Simulation summary

bilayer of α-In2Se3-type Al2Te3 (fourfold side up) on α-In2Se3-type Al2Te3 (fourfold side down) in AbBcA CaBbC stacking, sites lettered from the bottom, anions in capitals by rev-vdW-DF2 (remark: not checked against measurements) -> computed VBM–CBM gap 0.7 eV
tetragonal (P42/nmc) HfO2:Lu with Lu at a cation-site fraction of 6.25% and compensating V_O at an O-site fraction of 1.56%, clamped to the polar phase's (111) plane at +2% biaxial strain, in its own lowest orientation, one quasi-random Hf30Lu2O63 cell by HSE06 on r2SCAN+rVV10 geometries (remark: not checked against measurements; the tetragonal cell is distorted, and is tetragonal only on average) -> computed VBM–CBM gap (counting any defect levels) 5.9 eV